[r²SCAN+rVV10] Bi2MgO6 (101) with a Co2Si (001) overlayer (remark: this method failed a lab check: work of separation): work of separation (WoS) = 4.32 J m-2
[r²SCAN with HSE06 band edges] Be on top of InGaAs2 (110) (remark: this method failed a lab check: a barrier's change between two contacts on one III–V crystal; this method failed a lab check: a barrier's change between two nitrides or other such compounds on Si or Ge): n-type Schottky barrier = -0.39 eV, p-type Schottky barrier = 0.91 eV
[r²SCAN+rVV10] Re (0001) on an Al-ended Ti2AlC (0001) (211 MAX structure) substrate (remark: this method failed its lab check): interfacial cleavage energy = 4.06 J m-2, work of adhesion W_ad (at most 2γ_metal) = 4.06 J m-2, equilibrium contact angle = 75 degrees
[r²SCAN with HSE06's opening] amorphous SiO2/largely crystalline HfO2 with a mixed oxide layer of 50% Al and 50% Eu (remark: a learned potential made the glass; 4f levels left out): computed energy gap of the slab = 5.041 eV
[DFT (r2SCAN)] crystalline IrNb on top of a-Al2O3, with 2 O/nm² at the interface (remark: a learned potential made the glass): Φ_m of the separated electrode = 4.682 eV, unrelaxed W_ad = 2.862 J m-2
[r²SCAN+rVV10] Fm-3m SnF3(110) on Fd-3m C(110): minimum distance across the interface d_min = 1.40 Å
[r²SCAN with HSE06 band edges] V2C on AlGaN2(000-1) (remark: this method failed its lab check): n-type Schottky barrier = 1.39 eV, p-type Schottky barrier = 2.79 eV
[r²SCAN+rVV10] Os(0001) on RuSi(110) (caesium chloride structure): interfacial cleavage energy = 4.80 J m-2, work of adhesion W_ad (at most 2γ_metal) = 4.80 J m-2, equilibrium contact angle = 72 degrees, interfacial separation = 2.10 Å
[r²SCAN+rVV10] Ge2ON2 (110) with a Ba3GeO (010) overlayer: work of separation (WoS) = 2.77 J m-2, minimum distance across the interface d_min = 1.75 Å, interface dipole (ID) = -2.93 eV
[r²SCAN+rVV10] Pt (111) on a Sc2O3 (110) (bixbyite structure) substrate (remark: this method failed a lab check: a work of adhesion's change between two substrates): interfacial cleavage energy = 1.40 J m-2, work of adhesion W_ad (at most 2γ_metal) = 1.40 J m-2, equilibrium contact angle = 110 degrees
[r²SCAN+rVV10] Tl(0001) on Mo2N(101) (anti-anatase structure): interfacial cleavage energy = 1.63 J m-2, work of adhesion W_ad (at most 2γ_metal) = 0.94 J m-2, equilibrium contact angle = 0 degrees, interfacial separation = 2.09 Å
[DFT (r2SCAN)] ZrPd3 on AlGaN2(000-1): specific interfacial energy = 1.99 J m-2
[DFT (r2SCAN)] PtGe2 on top of InP (100): specific interfacial energy = 0.64 J m-2
[r²SCAN+rVV10] MoC (10-10) with a Ni3Sn4 (001) overlayer: work of separation (WoS) = 2.99 J m-2, minimum distance across the interface d_min = 2.02 Å, contact potential difference = -0.98 eV
[r²SCAN+rVV10] Fm-3m MgO(100) on Pnnm In4Se3(010): work of separation (WoS) = 0.24 J m-2, minimum distance across the interface d_min = 2.84 Å, interface dipole (ID) = -0.74 eV
[r²SCAN+rVV10] Cr (110) on a Ta2C (01−12) (anti-CdI2 structure) substrate: interfacial cleavage energy = 4.01 J m-2, work of adhesion W_ad (at most 2γ_metal) = 4.01 J m-2, equilibrium contact angle = 74 degrees, interfacial separation = 2.01 Å